Calculated properties

r2SCAN meta-GGA gives Cs₃Pb₂(CO₃)₃I in No. 12 a number of 2p electrons per carbon atom in filled states of 1.4, a centre of gravity of the occupied C 2p states with respect to the top of the valence band of -6.10 eV, a number of 2p electrons per oxygen atom in filled states of 4.8, a centre of gravity of the occupied O 2p states with respect to the top of the valence band of -3.39 eV, a number of 5p electrons per iodine atom in filled states of 5.6 and a centre of gravity of the occupied I 5p states with respect to the top of the valence band of -0.46 eV.

r2SCAN meta-GGA gives Ba₇Tl₃O₂ in No. 65 a number of 5p electrons per barium atom in filled states of 5.9, a band center ε_5p − EF of occupied Ba states of -14.14 eV, a number of 6s electrons per thallium atom in filled states of 1.7, a band center ε_6s − EF of occupied Tl states of -5.97 eV, a number of 6p electrons per thallium atom in filled states of 3.0 and a band center ε_6p − EF of occupied Tl states of -0.65 eV.